Simulation summary

Q: What does rVV10 give for InPbCrF6 (P3)?
A: The formation energy is -2.5 eV per atom.

Task: estimate the GGA-PBEsol result for NaHgSbS4 (I-4).
Answer: formation energy -0.3 eV per atom

Q: What does MACE-MPA-0 (machine-learned potential) give for Ba4Zn3CdSn4 (Imm2)?
A: The formation energy is -0.5 eV per atom.

Q: What does MACE-MPA-0 (machine-learned potential) give for Ta4NbCN4 (P3m1)?
A: The formation energy is -0.9 eV per atom.

Task: estimate the GGA-PBEsol result for SnGe3SeTe3 (R3m).
Answer: formation energy -0.2 eV per atom

Task: estimate the WC result for Ga2Se3 (gallium sesquiselenide) (I4_1md).
Answer: formation energy -0.5 eV per atom
When Ga2Se3 (phase not stated) is measured, the formation enthalpy is -405.85 kJ/mol (298 K).

Task: estimate the RPA@r2SCAN result for LaHfRh2 (P4/mmm).
Answer: formation energy -0.7 eV per atom

Q: What does r²SCAN give for IrPdCuAl (F-43m)?
A: The formation energy is -0.5 eV per atom.

Task: estimate the SCAN+rVV10 result for ScZr2Ga6 (P6/mmm) (remark: doubtful: it includes the strain energy of another functional's geometry).
Answer: formation energy -0.7 eV per atom

Q: What does GGA-PBEsol give for MgLu2GeO6 (R-3)?
A: The formation energy is -2.9 eV per atom.

Task: estimate the PET-MAD-S 1.6 (machine-learned potential) result for CdZn2S3 (Imm2).
Answer: formation energy -0.9 eV per atom

Task: estimate the SCAN+rVV10 result for AlGaTe5 (I-4).
Answer: formation energy -0.3 eV per atom

Task: estimate the LDA result for HgZn3S4 (R3m) (remark: doubtful: it includes the strain energy of another functional's geometry).
Answer: formation energy -0.7 eV per atom

Task: estimate the RPA@r2SCAN result for TaSi (I41md).
Answer: formation energy -0.1 eV per atom

Task: estimate the PET-OMat-S (machine-learned potential) result for Ag2CuAl3 (P-3m1).
Answer: formation energy 0.0 eV per atom

Q: What does PET-MAD-S 1.6 (machine-learned potential) give for RbAg5 (P6/mmm)?
A: The formation energy is 0.1 eV per atom.

Q: What does GGA-PBEsol give for ZrAg2 (I4/mmm)?
A: The formation energy is -0.1 eV per atom.

Task: estimate the HSE result for KVBrCl5 (Imm2).
Answer: formation energy -1.3 eV per atom

Q: What does optB88-vdW give for Ba2OS (R-3m)?
A: The formation energy is -2.7 eV per atom.

Q: What does r²SCAN give for Hf2PtAl3 (Cmmm)?
A: The formation energy is -0.7 eV per atom.

Task: estimate the r²SCAN result for hexagonal magnesium boronitride.
Answer: formation energy -1.0 eV per atom

Q: What does SevenNet-l3i5 (machine-learned potential) give for La5Ta2O12 (C2/m)?
A: The formation energy is -3.3 eV per atom.

Task: estimate the mBEEF result for RbSiH2 (C2).
Answer: formation energy -0.2 eV per atom

Q: What does LDA give for Ba3S2Se (P-3m1)?
A: The formation energy is -2.3 eV per atom.